{"compound": "monoclinic MoO4Rb2", "system": "uniaxial strain ε = +2% along [100]", "method": "GGA-PBE", "remark": "doubtful", "average electron effective mass [mₑ]": 2.04}
{"compound": "Sc2InN3", "space_group": "P-3m1", "system": "-2% biaxial strain in the (10-10) plane", "method": "GGA-PBEsol", "remark": "doubtful", "average electron effective mass [mₑ]": 0.50}
{"compound": "Ba2ZrTiO6", "space_group": "Pmm2", "system": "+1.6% uniaxial strain along [100]", "method": "GGA-PBEsol", "remark": "doubtful", "average electron effective mass [mₑ]": 0.89}
{"compound": "WSSe", "space_group": "Cm", "system": "+3% uniaxial strain along [010]", "method": "GFN1-xTB (tight binding)", "remark": "doubtful", "average electron effective mass [mₑ]": 0.69}
{"compound": "KGeI3", "space_group": "R3m", "method": "mBJ", "average electron effective mass [mₑ]": 0.35}
{"compound": "MgTe3Zn2", "space_group": "P3m1", "method": "PBEsol+D3(BJ)", "average electron effective mass [mₑ]": 0.10}
{"compound": "O2Si", "space_group": "P6222", "system": "+0.75% biaxial strain parallel to (10-10)", "method": "PBE+D3(BJ)", "average electron effective mass [mₑ]": 0.52, "experiment": "O2Si (amorphous): electron mass 0.5 m_e (film, tunnelling effective mass, thermally grown thin oxide, Fowler-Nordheim tunnelling)"}
{"compound": "O9Pb3Ti2Zr", "space_group": "Cmm2", "system": "[010]–[100] shear strain: +4.5%", "method": "PBE+U", "average electron effective mass [mₑ]": 0.35}
{"compound": "wurtzite CSi", "system": "+1.2% biaxial strain parallel to (10-10)", "method": "GGA-PBE", "average electron effective mass [mₑ]": 0.36, "experiment": "unstrained CSi (α, wurtzite, P63mc): electron mass 0.6 m_e"}
{"compound": "thenardite (Na2O4S)", "space_group": "Fddd", "method": "PBE+D3(BJ)", "average electron effective mass [mₑ]": 0.53}
{"compound": "γ-AlLiO2", "system": "-0.8% biaxial strain parallel to (001)", "method": "GGA-PBEsol", "average electron effective mass [mₑ]": 0.47}
{"compound": "ZnSnO3", "space_group": "Pnma", "system": "on the lattice of CdSnO3", "method": "PBE+D3", "average electron effective mass [mₑ]": 0.12}
{"compound": "BaO", "space_group": "P4/nmm", "system": "in the PbO lattice", "method": "LDA", "average electron effective mass [mₑ]": 0.43, "experiment": "unstrained BaO (phase not stated): electron mass 0.86 m_e (500 to 700 K, polaron, Hall mobility)"}
{"compound": "Al4As3P", "space_group": "P-43m", "method": "LDA", "average electron effective mass [mₑ]": 0.37}
{"compound": "B6N5P", "space_group": "R32", "method": "rev-vdW-DF2", "average electron effective mass [mₑ]": 0.73}
{"compound": "SnSi2C3", "space_group": "Cm", "method": "r²SCAN", "average electron effective mass [mₑ]": 0.31}
{"compound": "Br3CsGe", "space_group": "Pm-3m", "system": "in the CsSnBr3 lattice", "method": "GGA-PBE", "average electron effective mass [mₑ]": 0.21}
{"compound": "GeMg2N4Sn", "space_group": "Pc", "system": "uniaxial strain ε = +1% along [001]", "method": "GGA-PBEsol", "average electron effective mass [mₑ]": 0.20}
{"compound": "Al3O6Sc", "space_group": "Cm", "system": "+2.4% biaxial strain parallel to (100)", "method": "vdW-DF-cx", "remark": "doubtful", "average electron effective mass [mₑ]": 1.31}
{"compound": "elpasolite F6InKRb2", "method": "GGA-PBEsol", "average electron effective mass [mₑ]": 0.55}
{"compound": "Li2CO3", "space_group": "C2/c", "method": "GGA-PBE", "average electron effective mass [mₑ]": 2.87}
{"compound": "Al5As2P3", "space_group": "R3m", "method": "r2SCAN+D4", "average electron effective mass [mₑ]": 0.32}
{"compound": "Al3SbAs2", "space_group": "I-4m2", "method": "PBE+D3(BJ)", "remark": "doubtful", "average electron effective mass [mₑ]": 0.34}
{"compound": "Mg4CdZnO6", "space_group": "P-3m1", "method": "GGA-PBEsol", "average electron effective mass [mₑ]": 0.36}